DFT results

Q: What does harmonic transition-state theory on r2SCAN+rVV10//rev-vdW-DF2 give for the surface reaction SiFI* → SiI* + F* on the Ni-terminated δ-Ni2Si(100) surface (axes b < a < c) (remark: the same calculation in rev-vdW-DF2 missed its lab check on barriers; an adsorbate has partly split)?
A: The log₁₀ of the forward rate constant kf (s⁻¹) at 200 °C is -2.1, the log₁₀ of the forward rate constant kf (s⁻¹) at 300 °C is 0.5 and the log₁₀ of the forward rate constant kf (s⁻¹) at 400 °C is 2.3.

Q: What does LDA on r2SCAN+rVV10 geometries give for a free-standing (011) film of 4 cation layers cut from polar orthorhombic (Pca21) HfO2 (polar axis c, with 3 H2O taken up on each face and 1 × (H⁺ taken off on the positive face and H⁺ added on the negative face) per 37 Å² cell) (remark: not checked against measurements)?
A: The surface energy (mean of both faces, relative to the crystal and free H2O at 0 K) is -0.52 J/m^2, the energy with respect to the bulk monoclinic (P21/c) phase and isolated H2O at 0 K is -255.4 meV per cation, the ΔE_bulk of the parent phase relative to the m-phase (P21/c) is 48.6 meV per cation and the reaction energy per cell of the bare film taking up H2O (negative when exothermic) is -11.693 eV.

Task: estimate the rev-vdW-DF2//r2SCAN+rVV10 result for MoCl5 adsorbed on a full inhibitor layer of pyrrole (bound by pyrrole → C4H4N* + ½ H2; 4.6 per nm²) on clean Mo(110) (1.54 nm² surface unit cell) (remark: not checked against measurements; the adsorbed precursor is ionized, so this holds only at about one per cell).
Answer: molecular adsorption energy, E(surface + molecule) − E(surface) − E(molecule) -1.85 eV

Q: What does r2SCAN meta-GGA give for wz-AlN with a cation-site Sc concentration of 8.33% ((0001) film, +2% biaxial strain, one Al44Sc4N48 SQS) (remark: not checked against measurements)?
A: The open-circuit longitudinal sound velocity along the c axis is 10.06 km/s.

Task: estimate the scalar-relativistic r2SCAN result for a free pair of neutral neon and silicon atoms (for the lowest-energy unrestricted determinant found).
Answer: N↑ − N↓ at 2.4 Å separation 2, N↑ − N↓ at 2.6 Å separation 2 and N↑ − N↓ at 2.8 Å separation 2

Q: What does r2SCAN+rVV10//rev-vdW-DF2 give for the H-transfer step from adsorbed RuH(PF3)3 to the Ru(0001) surface, RuH(PF3)3* → Ru(PF3)3* + H* (remark: this method puts whole depositions too far uphill)?
A: The ΔE of reaction with adsorbates at infinite separation is -0.17 eV.

Q: What does r2SCAN meta-GGA give for an O atom (bonded to 2 In and 1 Ga; 3.49 Å from the defect) at an O vacancy (charge +2; the missing O was bonded to 1 In and 3 Zn; nearest metals In at 2.1 Å, Zn at 2.3 Å, Zn at 2.5 Å, Zn at 2.8 Å and Ga at 3.4 Å) in amorphous oxide with a metal composition of In:Ga:Zn = 1:1:2 (remark: not checked against measurements; a learned potential made the glass; without the cell's charged background, about 0.2 eV higher per unit of positive charge; with the core hole its sign may differ)?
A: The O 1s XPS binding energy shift (initial-state approximation) referenced to the mean of all O sites in the defect-free film is -0.03 eV and the defect-induced initial-state shift in the O 1s binding energy of the same atom is 0.05 eV.

Task: estimate the rev-vdW-DF2//r2SCAN+rVV10 result for Ta(NMe2)5 adsorbed on Si(100)-(2×1), with one F on each dimer atom (coverage 0.85 per nm², reacted: split into TaC8H24N4F (with F from the surface, unbound) and C2H6N (on Si), 1 Ta-N bond opened) (remark: not checked against measurements; other products may be lower).
Answer: adsorption energy of the reacted state relative to the gas-phase molecule (negative if exothermic) -1.43 eV

Q: What does PBEsol on rescaled r2SCAN geometries give for an isolated 0.19 nm thick (100) slab of Ir (space group Fm-3m, #225) (1 ML thick) (remark: not checked against measurements; the relaxation wasn't fully converged)?
A: The formation energy per atom relative to the parent bulk crystal at 0 K is 3.273 eV/atom and the energy relative to bulk, normalised to the nominal surface area (T = 0 K) is 3.57 J/m^2.

Q: What does DD-PBE0 give for a peroxide defect (q = +2) formed by hole self-trapping in amorphous In-Zn oxide with In:Zn = 2:1 (on atoms within a few Å of an O site at the top of the valence band, originally bonded to Zn at 1.89 Å, Zn at 1.90 Å, Zn at 1.94 Å, Zn at 2.02 Å, Fermi level at the conduction band minimum, against the perfect film) (remark: a learned potential made the glass; not checked against measurements, and a related check on crystals missed; one site in one model)?
A: The charged-state formation energy (q = +2) is 2.80 eV.

Q: What does rev-vdW-DF2 give for AlClI2* → AlI2* + Cl* on Al/Ni-terminated NiAl(110) (remark: this method missed its lab check)?
A: The transition-state energy referenced to the vapour-phase reactant is -1.52 eV.

Q: What does r2SCAN meta-GGA give for the Σ3 (110)/(114)[1-10] asymmetric tilt grain boundary in rock-salt TiC (remark: may depend on the cell's size)?
A: The nearest-neighbor C-C distance (shortest) is 1.38 Å, the smallest distance between an carbon atom and any titanium atom is 2.03 Å and the nearest-neighbor Ti-Ti distance (shortest) is 2.92 Å.

Q: What does HSE06 on r2SCAN geometries give for an In atom (bonded to 4 O; 3.59 Å from the defect) at interstitial H (charge -1; as H on metal; nearest metals In at 1.8 Å, In at 2.3 Å, Ga at 3.2 Å, Zn at 3.5 Å and Ga at 3.5 Å) in amorphous InGaZnO4 of low density (5.53 g/cm³) (remark: such values missed their lab check, which had only other elements; a learned potential made the glass; usually not the lowest form at this charge)?
A: The C_Q(¹¹⁵In) is 184 MHz.

Q: What does r2SCAN with spin–orbit coupling give for Cu2Al3 (space group P-3m1, #164) (remark: not checked against measurements)?
A: The Fermi surface area (both spin channels included) is 21.9 Å⁻², the Fermi velocity averaged over the Fermi surface is 10.9 ×10⁵ m/s and the DOS at EF is 0.190 states/(eV atom).

Q: What does r2SCAN on r2SCAN+rVV10 geometries give for a C atom (bonded to 3 F and C; C-F 1.34 to 1.35 Å, C-C 1.53 Å) of intact adsorbed hexafluoroacetylacetone (enol) on (0001)-oriented β-Si3N4 with surface concentrations of 6.0 × 10¹⁴ NH2/cm² and 6.0 × 10¹⁴ NH/cm² (at a coverage of 0.67/nm²) (remark: at best metastable, as a reacted form is lower; less sure, as electrons probably drifted into a level that the hole pulls down)?
A: The Bader charge on core-ionised C, counting the hole's positive charge is 0.86 e and the number of electrons gained by the adsorbate on core-hole formation from Bader analysis, which overestimates the charge transfer is 0.12.

Q: What does rev-vdW-DF2 give for the surface reaction RhCl(CO)2(ads) + H(ads) → Rh(CO)2(ads) + HCl(ads) on the Si-terminated (011) surface of MnP-type RhSi (lattice parameters b < a < c) (remark: this method missed its lab check)?
A: The activation barrier from reactants adsorbed at infinite separation is 1.42 eV.

Task: estimate the HSE06 hybrid DFT result for interstitial H in amorphous Ga-Zn oxide (Ga:Zn = 2:1) (mean over sites) (remark: a learned potential made the glass; not checked against measurements).
Answer: minimum activation energy for a single proton jump to another O, charge state +1 0.74 eV and smallest single-jump barrier for metal-bonded H to form a hydroxyl group, charge state -1 1.60 eV

Task: estimate the transition-state theory on rev-vdW-DF2//r2SCAN+rVV10 result for the reaction O-H* + Ru(EtCp)(NC4H4) → O-Ru(EtCp)* + pyrrole (Ru(EtCp)(NC4H4) = (ethylcyclopentadienyl)(pyrrolyl)ruthenium) at a full inhibitor layer of bis(dimethylamino)dimethylsilane (bound by SiMe2(NMe2)2 + H* → SiC4H12N* + C2H7N; 2.1 per nm²) on amorphous SiO2 with 4.1 OH per nm² (1.45 nm² cell, gas at 10 Pa) (remark: not checked against measurements; no saddle was found; one patch of a glass that a learned potential made; the products lie above the transition state; the slab has a lower form; with estimated vibrations).
Answer: log10 of the probability of reaction per gas-surface collision at 250 °C -13.4

Task: estimate the r2SCAN-D4//ωB97X-D3(BJ) result for the gas-phase dissociative electron attachment e⁻ + C6H5Cl → C6H4Cl⁻ (SMILES Clc1[c]cccc1) + H (parent molecule: chlorobenzene) (remark: not checked against measurements).
Answer: thermochemical threshold at 0 K 3.10 eV

Task: estimate the r2SCAN-D4//ωB97X-D3(BJ) result for gaseous RuCl3(NH2) (name: amidotrichlororuthenium) (remark: not checked against measurements; a ground state's spin is unsure).
Answer: adiabatic electron affinity 3.27 eV and anion VDE 3.60 eV

Q: What does optB88-vdW//r2SCAN+rVV10 give for the reaction O-H* + butanal → O-(butanal·H)* on amorphous TiO2 with 4.1 OH per 100 Å² of surface (1.46 nm² surface unit cell) (remark: r2SCAN+rVV10 missed its lab check on barriers; one patch of a glass that a learned potential made)?
A: The activation energy from the adsorbed state is 0.72 eV and the transition-state level, with the zero of energy at the separated reactants is -0.52 eV.

Q: What does r2SCAN meta-GGA give for a Ga atom (bonded to 5 O at 1.84 to 2.10 Å) in amorphous In-Ga-Zn oxide (In:Ga:Zn = 3:1:2) (defect-free, quenched sample 2) (remark: such values missed their lab check; a learned potential made the glass)?
A: The nuclear quadrupole coupling constant C_Q of ⁷¹Ga is 12.1 MHz and the EFG asymmetry parameter η is 0.71.

Task: estimate the DFT-LDA result for Ca/Hf co-doped zinc-blende AlN (25% Ca and 25% Hf, as fractions of cation sites) (σ = 0, single SQS configuration, Al24Ca12Hf12N48) (remark: not checked against measurements).
Answer: relative energy with respect to the wurtzite phase 138.9 meV per formula unit

Task: estimate the r2SCAN meta-GGA result for an isolated 1.89 nm thick (111) slab of Al3Sc (space group Pm-3m, #221) (thickness 8 ML, temperature 300 K, current direction [10-1]) (remark: not checked against measurements).
Answer: ballistic conductance per unit width at E − EF = -0.2 eV 10.9 G₀/nm, ballistic conductance per unit width at E − EF = -0.1 eV 11.0 G₀/nm, ballistic conductance per unit width at E − EF = +0.1 eV 8.59 G₀/nm and ballistic conductance per unit width at E − EF = +0.2 eV 9.12 G₀/nm

Q: What does r2SCAN + Landauer transport give for the CsCl-type RuAl Σ3 (112)[1-10] symmetric tilt boundary with Mn replacing Al (4.59 at/nm² of solute) (remark: this method missed its lab check on pure metals' clean boundaries; what a magnetic solute adds depends strongly on the functional; may not be converged)?
A: The spin-up resistance-area product is 2.04 fΩ m² and the specific resistance of the spin-down channel is 1.94 fΩ m².

Q: What does detailed balance with unit sticking on optB88-vdW//rev-vdW-DF2 give for Al(CH3)BrCl adsorbed on Al-terminated Al3Ta(110) (remark: the same calculation in rev-vdW-DF2 missed its lab check on binding energies)?
A: The log10 k_des(200 °C) in s⁻¹ is -3.5, the log10 k_des(300 °C) in s⁻¹ is 0.1 and the log10 k_des(400 °C) in s⁻¹ is 2.6.

Task: estimate the B2GP-PLYP-D3(BJ)//ωB97X-D3(BJ) result for the gas-phase dissociative ionization e⁻ + Mg(allyl)2 → Mg(allyl) + allyl⁺ + 2 e⁻ (remark: not checked against measurements).
Answer: thermochemical threshold at 0 K 10.16 eV

Q: What does scalar-relativistic r2SCAN give for an isolated pair of neutral V and Ag atoms (lowest electronic state found)?
A: The E_HOMO at R = 0.6 Å is -3.03 eV, the E_HOMO at R = 0.7 Å is -3.92 eV, the E_HOMO at R = 0.8 Å is -4.07 eV, the E_HOMO at R = 0.9 Å is -4.23 eV, the E_HOMO at R = 1 Å is -4.27 eV and the E_HOMO at R = 1.1 Å is -4.21 eV.

Q: What does r2SCAN+rVV10 give for a Pca2_1 ZrO2 (001) slab in vacuum (6 cation layers) (1 by 2 cell, polar axis c, positive face gains 3 F⁻ and negative face has as many O swapped out for F per 53 Å² cell) (remark: not checked against measurements)?
A: The interlayer spacing between cation layers 1 and 2 (numbered from the positively polarized surface) is 2.537 Å, the interlayer spacing between cation layers 2 and 3 (numbered from the positively polarized surface) is 2.546 Å, the interlayer spacing between cation layers 3 and 4 (numbered from the positively polarized surface) is 2.545 Å, the interlayer spacing between cation layers 4 and 5 (numbered from the positively polarized surface) is 2.555 Å and the interlayer spacing between cation layers 5 and 6 (numbered from the positively polarized surface) is 2.553 Å.

Task: estimate the r2SCAN+rVV10 result for the removal of one surface atom as W(g) on W(110) slab, initially bare, with H surface coverage of 7.1 atoms per square nanometre (surface unit cell of 0.85 nm²) (remark: not checked against measurements; an upper bound).
Answer: energy required for removal at the least strongly held site found, any ligands being taken from the surface 10.00 eV

Q: What does transition-state theory on r2SCAN+rVV10 give for the reaction Ge-H* + SiH4 → Ge-SiH3* + H2 on Ge(100)-(2×1), with one H on each dimer atom (1.28 nm² cell, gas at 10 Pa) (remark: this method missed its lab check on sticking probabilities; other bonds change too)?
A: The Arrhenius activation energy of the reaction from the adsorbed state at 250 °C is 1.80 eV, the log10 of the forward prefactor in s⁻¹ at 250 °C, with the adsorbed state as the initial state is 11.8, the decadic logarithm of the rate coefficient in s⁻¹ for reaction out of the adsorbed state at 250 °C is -5.5, the decadic logarithm of the reverse reaction rate constant, k in s⁻¹, at 250 °C is -9.6 and the log10 of the probability of reaction per gas-surface collision at 250 °C is -18.4.

Q: What does PBEsol on r2SCAN geometries give for the twin lamella three spacings thick on (111) in BeTe (space group F-43m) (both faces together) (remark: not checked against measurements)?
A: The fault energy per unit area is 10.2 mJ/m².